- one CO molecule on free-standing monolayer hexagonal BN with a 13-atom nanopore (the three rings meeting at one B) whose 9 rim atoms each bear a single H, at the bottom of the physisorption potential well: r2SCAN+rVV10 O–C internuclear separation within the guest molecule 1.135 Å, maximum displacement magnitude u_max among sheet atoms 0.36 Å, net magnetic moment 0.00 Bohr magnetons